Calculations on a C dangling bond with three Si neighbors and an added Cl atom near the 4H-SiC(0001)/Al$_2$O$_3$ interface (1.1 Å from the Al$_2$O$_3$/4H-SiC(000-1) C-face interface (interface 2), on the 4H-SiC side) with HSE06 (remark: one site in one model; the site was built around H, so may be tight; a lower structure may be missing; the passivant also bonds to other atoms; not checked against measurements) yield an E$_b$(Cl) at constant q = 0 (vs. free Cl atom, E$_b$ > 0 means bound) of 0.41 eV and a binding energy with respect to free atomic chlorine (positive when bound) for E$_F$ at the valence band edge of 4H-SiC of 0.41 eV.
With HSE06, we obtain for a regular C-C bond with added Cl near the SiO$_2$/4H-SiC interface (polar faces, model 4) (1.1 Å from the SiO$_2$/4H-SiC(0001) Si-face interface (interface 1), on the 4H-SiC side) (remark: one site in one model; the passivant doesn't stay bonded at the defect; its depth differs with its charge; not checked against measurements) an E$_b$(Cl) at constant q = -1 (vs. free Cl atom, E$_b$ > 0 means bound) of 2.97 eV, a binding energy with respect to free atomic chlorine for a mid-gap Fermi level in 4H-SiC (positive means favourable) of 0.19 eV and a binding energy with respect to free atomic chlorine for a Fermi level at the 4H-SiC conduction-band edge (positive means favourable) of 1.75 eV.